DFT results

With r2SCAN+rVV10 with HSE06 band edges, we obtain for TiAl(101) on HfO2(210) (polar orthorhombic hafnia structure) an E_c − E_F at the interface of 1.81 eV.

Calculations on Fm-3m NbN(100) on Fm-3m NaF(100), fit 2 with r2SCAN+rVV10 with HSE06 band edges (remark: this method failed a lab check: a barrier's change between two metals on one substrate) yield an E_c − E_F at the interface of 2.20 eV and an E_F − E_v at the interface of 6.64 eV.

With r2SCAN+rVV10 with HSE06 band edges, we obtain for cubic YB₆ (110) on top of cubic KMgF₃ (100) (remark: this method failed a lab check: a barrier's change between two metals on one substrate) an E_c − E_F at the interface of 2.62 eV and an E_F − E_v at the interface of 7.17 eV.

With r2SCAN with HSE06 band edges, we obtain for the Sc₃Si₅/SiGe (100) contact (remark: this method failed a lab check: a barrier's change between two contacts on one III–V crystal; this method failed a lab check: a barrier's change between two nitrides or other such compounds on Si or Ge) an E_c − E_F at the interface of 0.308 eV and an E_F − E_v at the interface of 0.726 eV.

With r2SCAN+rVV10 with HSE06 band edges, we obtain for monolayer PtS2 on Ti3C2Cl2 (remark: this method failed a lab check: a barrier's change between two contacts, against spectra) an E_c − E_F at the interface of 0.441 eV and an E_F − E_v at the interface of 2.21 eV.

Calculations on fcc Au (111) on top of hexagonal MoSe₂ (0001) with r2SCAN+rVV10 with HSE06 band edges (remark: this method failed a lab check: a barrier's change between two metals on one substrate) yield an E_c − E_F at the interface of 0.605 eV and an E_F − E_v at the interface of 0.796 eV.

With r2SCAN with HSE06 band edges, we obtain for Os on InGaAs2(110) (remark: this method failed a lab check: a barrier's change between two contacts on one III–V crystal; this method failed a lab check: a barrier's change between two nitrides or other such compounds on Si or Ge) an E_c − E_F at the interface of -0.568 eV and an E_F − E_v at the interface of 1.09 eV.

Calculations on C49 ZrSi₂ (001) on top of orthorhombic SnS (100) with r2SCAN+rVV10 with HSE06 band edges (remark: this method failed a lab check: a barrier's change between two metals on one substrate) yield an E_c − E_F at the interface of 0.607 eV and an E_F − E_v at the interface of 0.622 eV.

Calculations on hexagonal MoC (112̄0) on top of tetragonal SnO₂ (101), lattice match 2 with r2SCAN+rVV10 with HSE06 band edges (remark: this method failed a lab check: a barrier's change between two metals on one substrate) yield an E_c − E_F at the interface of -0.206 eV and an E_F − E_v at the interface of 3.06 eV.

Calculations on the Hf/GaP (100) contact with r2SCAN with HSE06 band edges (remark: this method failed a lab check: a barrier's change between two contacts on one III–V crystal; this method failed a lab check: a barrier's change between two nitrides or other such compounds on Si or Ge) yield an E_c − E_F at the interface of 1.17 eV and an E_F − E_v at the interface of 1.06 eV.

Calculations on fcc Pt (110) on top of 4H-CdBr₂ (0001) [4H polytype] with r2SCAN+rVV10 with HSE06 band edges (remark: this method failed a lab check: a barrier's change between two metals on one substrate) yield an E_c − E_F at the interface of 0.491 eV and an E_F − E_v at the interface of 3.40 eV.

Calculations on rhombohedral NiS (022̄1) on top of zinc-blende BeTe (110) with r2SCAN+rVV10 with HSE06 band edges (remark: this method failed a lab check: a barrier's change between two metals on one substrate) yield an E_c − E_F at the interface of 1.90 eV and an E_F − E_v at the interface of 0.482 eV.

With r2SCAN+rVV10 with HSE06 band edges, we obtain for Fm-3m Ag(111) on P-3m1 Sm2O2S(01-11), fit 2 (remark: this method failed a lab check: a barrier's change between two metals on one substrate; 4f levels left out) an E_c − E_F at the interface of 1.51 eV and an E_F − E_v at the interface of 2.43 eV.

Calculations on fcc Cu (111) on top of rhombohedral CdCl₂ (0001) with r2SCAN+rVV10 with HSE06 band edges (remark: this method failed a lab check: a barrier's change between two metals on one substrate) yield an E_c − E_F at the interface of 0.468 eV and an E_F − E_v at the interface of 4.39 eV.

With r2SCAN+rVV10 with HSE06 band edges, we obtain for monolayer ZrS3 on TaS2 (remark: this method failed a lab check: a barrier's change between two contacts, against spectra) an E_c − E_F at the interface of 1.35 eV and an E_F − E_v at the interface of 0.672 eV.

With r2SCAN+rVV10 with HSE06 band edges, we obtain for tetragonal Nb₅Se₄ (110) on top of cubic BeSe (110) (remark: this method failed a lab check: a barrier's change between two metals on one substrate) an E_c − E_F at the interface of 0.950 eV and an E_F − E_v at the interface of 2.39 eV.

With r2SCAN+rVV10 with HSE06 band edges, we obtain for rhombohedral Zr₃O (0001) on top of rhombohedral Al₂O₃ (0001) (remark: this method failed a lab check: a barrier's change between two metals on one substrate) an E_c − E_F at the interface of 3.87 eV and an E_F − E_v at the interface of 4.33 eV.

Calculations on WC on InAs(001) with r2SCAN with HSE06 band edges (remark: this method failed a lab check: a barrier's change between two contacts on one III–V crystal; this method failed a lab check: a barrier's change between two nitrides or other such compounds on Si or Ge) yield an E_c − E_F at the interface of -0.461 eV and an E_F − E_v at the interface of 0.710 eV.

Calculations on Ru(0001) on ZnO(10−10) (wurtzite structure) with r2SCAN+rVV10 with HSE06 band edges yield an E_c − E_F at the interface of 0.264 eV. Experimentally, Ru on ZnO has a Schottky barrier for electrons of 0.76 eV (epitaxial MBE film on sapphire).

Calculations on ZrC on ZnTe(001) with r2SCAN with HSE06 band edges (remark: this method failed a lab check: a barrier's change between two contacts on one III–V crystal; this method failed a lab check: a barrier's change between two nitrides or other such compounds on Si or Ge) yield an E_c − E_F at the interface of 0.636 eV and an E_F − E_v at the interface of 1.32 eV.

Calculations on Fd-3m NdMg2(111) on P63/mmc K3Sb(0001) with r2SCAN+rVV10 with HSE06 band edges (remark: this method failed a lab check: a barrier's change between two metals on one substrate; 4f levels left out) yield an E_c − E_F at the interface of -0.360 eV and an E_F − E_v at the interface of 1.23 eV.

With r2SCAN+rVV10 with HSE06 band edges, we obtain for L12 ScRh₃ (100) on top of kesterite Cu₂ZnSnS₄ (100) (remark: this method failed a lab check: a barrier's change between two metals on one substrate) an E_c − E_F at the interface of 0.532 eV and an E_F − E_v at the interface of 0.797 eV.

Calculations on Fm-3m Co2MnGe(100) on Pm-3m SrTiO3(100), fit 2 with r2SCAN+rVV10 with HSE06 band edges (remark: this method failed a lab check: a barrier's change between two metals on one substrate) yield an E_c − E_F at the interface of 0.919 eV and an E_F − E_v at the interface of 2.42 eV.

Calculations on Pm-3m ZrRh3(110) on Pmc21 AlGaN2(100) [wurtzite (11-20)] with r2SCAN+rVV10 with HSE06 band edges (remark: this method failed a lab check: a barrier's change between two metals on one substrate) yield an E_c − E_F at the interface of 2.11 eV and an E_F − E_v at the interface of 2.28 eV.